formula & system & theory & remark & E$_a$ for O diffusion (2% O-site vacancies, DFT-corrected MLIP-MD) [eV] \\
\hline
α-strontium uranate & element: O, temperature: 1200, vacancies: 2 & PET-OMat corrected by r2SCAN, by classical dynamics & the mean slope of a curved Arrhenius plot & 0.52 \\